When electrons in Ag2Ta4O11 (R-3c) is calculated with HSE06 with spin–orbit coupling, the Seebeck coefficient at 900 K (doping 1e+18 per cm³) is -714 μV/K, the Seebeck coefficient at 900 K (doping 1e+19 per cm³) is -516 μV/K, the Seebeck coefficient at 900 K (doping 1e+20 per cm³) is -322 μV/K and the Seebeck coefficient at 900 K (doping 1e+21 per cm³) is -141 μV/K.